Simulation summary

At the r2SCAN+rVV10 level, monoclinic rubidium mercury plutonium telluride (Rb2Hg2PuTe4) (space group C2/m) shows a DOS at EF of 0.39 per eV per atom. According to r²SCAN, monoclinic Pd-Ag-Au compound Pd2Ag8Au (space group C2/m) has a DOS at EF of 0.28 per eV per atom. According to r²SCAN, tetragonal La-Au-Ga-Al compound La2Au3GaAl4 (space group P-4m2) has a DOS at EF of 0.37 per eV per atom. According to r²SCAN, tetragonal magnesium platinum zinc germanide (MgPt4Zn2Ge) (space group P4/mmm) has a DOS at EF of 0.24 per eV per atom. According to r²SCAN, tetragonal Co-Pd-Sn compound CoPd12Sn3 (space group P4/mmm) has a DOS at EF of 0.46 per eV per atom. According to r²SCAN, BaAg3Au2 (space group P6/mmm) has a DOS at EF of 0.49 per eV per atom. At the r²SCAN level, cubic K-Eu-Pd compound KEuPd4 (space group F-43m) shows a DOS at EF of 1.19 per eV per atom. At the r²SCAN level, orthorhombic samarium ruthenium boride (SmRu2B2) (space group Fddd) shows a DOS at EF of 0.34 per eV per atom. At the r²SCAN level, hexagonal Y-Sc compound Y5Sc (space group P-62m) shows a DOS at EF of 0.76 per eV per atom. At the r2SCAN+U level, AgFeO3 (space group R-3) shows a DOS at EF of 0.14 per eV per atom. According to r²SCAN, orthorhombic tricopper silicide (space group Imm2) has a DOS at EF of 0.24 per eV per atom. At the r²SCAN level, orthorhombic Ni-Cu-Al compound Ni6Cu5Al (space group Immm) shows a DOS at EF of 0.62 per eV per atom. At the r²SCAN level, orthorhombic Ta-Fe-Rh-Pt compound TaFeRhPt (space group Pmmm) shows a DOS at EF of 0.30 per eV per atom. According to r²SCAN, RhAuAl2 (space group Cm) has a DOS at EF of 0.30 per eV per atom. According to r²SCAN, Sc3Zr3MnAs2 (space group P-62m) has a DOS at EF of 0.87 per eV per atom. According to r2SCAN+rVV10, monoclinic cesium beryllium iodide (Cs2BeI5) (space group Cm) has a DOS at EF of 0.071 per eV per atom. According to r²SCAN, hexagonal titanium platinum selenide (Ti6PtSe2) (space group P-62m) has a DOS at EF of 0.47 per eV per atom. According to r²SCAN, monoclinic calcium hafnium zirconium arsenide (Ca2HfZrAs4) (space group P2/m) has a DOS at EF of 0.12 per eV per atom. According to r²SCAN, triclinic barium bismuth oxide (Ba8Bi6O21) (space group P-1) has a DOS at EF of 0.11 per eV per atom. According to r²SCAN, LaRuH5 (space group P21/m) has a DOS at EF of 0.17 per eV per atom. At the r²SCAN level, orthorhombic lanthanum rhodium iridium boride (La2Rh3Ir2B4) (space group Fmmm) shows a DOS at EF of 0.34 per eV per atom. At the r²SCAN level, YNiAuIn (space group F-43m) shows a DOS at EF of 0.57 per eV per atom. According to r²SCAN, tetragonal Ba-In-Ga-Sn compound Ba2In4Ga3Sn (space group P-4m2) has a DOS at EF of 0.23 per eV per atom. At the r²SCAN level, orthorhombic La-Zn-In compound La3Zn2In3 (space group Cmcm) shows a DOS at EF of 0.41 per eV per atom.